Computed values

peroxide defect formed by hole self-trapping (charge state +2) in low-density a-InGaZnO4 (5.24 g/cm³), localized within a few Å of an O site at the valence band maximum, originally coordinated by three In at 2.06, 2.08 and 2.09 Å by HSE06 (relaxed in HSE06) (remark: a learned potential made the glass; not checked against measurements, and a related check on crystals missed; one site in one model; includes a lasting rearrangement of the glass) -> effective correlation energy U_eff -1.53 eV
interstitial H near the interface of nitrided SiO2 on 4H-SiC(11-20), z = 1.5 Å into a-SiO2 (z = 0 at interface 2), nearest bonded atoms 1 N at q = +1 and 1 Si at q = -1 by HISS (remark: one site in one model; the defect moves or rebonds away from this site; its depth differs with its charge; the same calculation in HSE06 missed its lab check) -> effective electron correlation energy, U_eff, of the defect in charge state 0 -2.05 eV